Crystal; Case; Functional; Minimum Co–Br bond length [Å]; Longest bonded Co–Br distance [Å]; Shortest Co–OH2 bond length [Å]; max. cobalt–water bond length r(Co–Ow) [Å]
aqueous [CoBr2(H2O)4]; octahedral, quartet; B3LYP-D4/C-PCM with no outer waters; 2.577; 2.596; 2.147; 2.157